beta-LaS₂ (100) surface, outermost layer S, subsurface LaS, from the bulk band edges by HSE06 hybrid DFT => EA 4.35 eV
trigonal ordered ScPt₂Ga₀.₅Al₀.₅ (101̄1) surface (P3̄m1), outermost layer a half layer of Al, subsurface Sc by r2SCAN meta-GGA => shift of the outer Al atoms toward the vacuum, relative to the slab midplane -0.26 Å
yttrium aluminium monoclinic (Y₄Al₂O₉), H interstitial defect by HSE06 hybrid DFT => E(+/-) - E_VBM 3.95 eV, E_CBM - E(+/-) 2.18 eV
orthorhombic HfMnSi (001) surface (Pnma), outermost layer Mn, subsurface Si by r2SCAN meta-GGA => mean tensile surface stress (τ11 + τ22)/2 1.0 N/m
triclinic BaAl₂(P₂O₇)₂ (P1̄), substitutional Si impurity at the Al site by HSE06 hybrid DFT => E(+/-) - E_VBM 6.24 eV, E_CBM - E(+/-) 1.23 eV
orthorhombic Y₅PtBi₂ (100) surface (Pnma), outermost layer Y, subsurface Y and 2 Bi by r2SCAN+rVV10 => mean tensile surface stress (τ11 + τ22)/2 0.2 N/m
monoclinic Cu₂SiTe₃ (Cc), substitutional N impurity at the Te site, 4a position with (x, y, z) = (0.38, 0.08, 0.13) by r2SCAN+rVV10 with HSE06 band edges => E(0/-) - E_VBM 0.03 eV, E_CBM - E(0/-) 0.84 eV
monoclinic ZrCu (110) surface (Cm), outermost layer Zr, subsurface Cu and Zr by r2SCAN meta-GGA => work function Φ 3.96 eV
stannite Cu₂CoSnSe₄ (001) surface, outermost layer a half layer of Cu, subsurface 2 Se, from the bulk band edges by r2SCAN meta-GGA => EA 4.60 eV
β-Si₃N₄, substitutional O impurity at the N site complexed with a missing N atom by r2SCAN meta-GGA (remark: the host may rearrange around O_N–v_N(-3); the host may rearrange around O_N(-1)) => Eb ((O_N–v_N)³⁻ from O_N⁻ + v_N²⁻, > 0 is attractive) 1.03 eV
tetragonal Ba₂HfO₄ (I4/mmm), substitutional Nb impurity at the Hf site by HSE06 hybrid DFT => E(+/0) - E_VBM 3.68 eV, E_CBM - E(+/0) 1.18 eV, E(0/-) - E_VBM 4.47 eV, E_CBM - E(0/-) 0.38 eV
2H-WSe₂ (P6₃/mmc), substitutional B impurity at the W site by DD-RSH-CAM (remark: further charges may be stable) => no-phonon line energy for electron trapping by the defect in charge state 0 0.88 eV, lattice relaxation energy for electron capture by the 0 charge state 0.09 eV, Eem (radiative e⁻ capture, initial charge 0) 0.79 eV, full width at half maximum of the emission band at 300 K for electron capture at charge 0 0.17 eV
monoclinic HfO₂ (P2₁/c), substitutional La impurity at the Hf site complexed with a substitutional La impurity at the Hf site by r2SCAN meta-GGA (remark: the host may rearrange around La_Hf–La_Hf(0)) => metastable E(0/-) - E_VBM 0.51 eV
zincite (ZnO), substitutional Li impurity at the Zn site complexed with a substitutional N impurity at the O site by HSE06 hybrid DFT (remark: the host may rearrange around Li_Zn–N_O(+4)) => net spin magnetic moment ms at defect charge +4 0 Bohr magnetons
Mg2V2O7 (P-1), O vacancy, site 2i at 0.32 0.26 0.23 by r2SCAN with HSE06 band edges (remark: further charges may be stable) => emission FWHM at 300 K for hole capture in charge state +1 0.70 eV
CdGeAsP (Cc), Sb on Ge's site, in the growth that favours it most by r2SCAN with HSE06 band edges => E_form at the VBM (q = +1) 0.31 eV, E_form at the VBM (q = 0) 1.33 eV
monoclinic Ca₅Al₂Si₃O₁₄ (101̄) surface (C2/c), outermost layer Si, subsurface CaO, from the bulk band edges by r2SCAN meta-GGA => EA 0.16 eV
orthorhombic TcP₃ (201) surface (Pnma), outermost layer P, subsurface P, P and P, from the bulk band edges by r2SCAN meta-GGA => IP 5.28 eV
tetragonal Sn₃O₄ (P4₂/mbc), substitutional C impurity at the O site, Wyckoff position 8h (0.1, 0.62, 0) by DD-RSH-CAM (remark: further charges may be stable) => E(0/-) - E_VBM 1.02 eV, E_CBM - E(0/-) 1.89 eV, E(-/2-) - E_VBM 1.59 eV, E_CBM - E(-/2-) 1.32 eV
NdOCl (P4/nmm), interstitial Nd by r2SCAN with HSE06 band edges (remark: 4f levels left out) => E(3+/2+) - E_VBM 3.60 eV, E_CBM - E(3+/2+) 2.46 eV, E(2+/+) - E_VBM 3.84 eV, E_CBM - E(2+/+) 2.23 eV, E(+/0) - E_VBM 4.88 eV, E_CBM - E(+/0) 1.18 eV
orthorhombic NdAuAl (001) surface (Pnma), outermost layer Nd, subsurface Au by r2SCAN meta-GGA => work function Φ 3.05 eV
luzonite Cu₃AsS₄ by r2SCAN meta-GGA => minimum As–S interatomic distance 2.26 Å, minimum Cu–S interatomic distance 2.27 Å
hexagonal HfMn₂ (0001) surface (P6₃/mmc), outermost layer Hf, subsurface Mn and, on the other side, outermost layer 3 Mn, subsurface Hf by r2SCAN meta-GGA => γ_avg 2.40 J m-2, mean tensile surface stress averaged over in-plane directions 0.8 N/m
Ba(NO3)Cl (Pnma), (001) surface, ending in Cl over Ba, from the bulk band edges by HSE06 hybrid DFT => EA 2.95 eV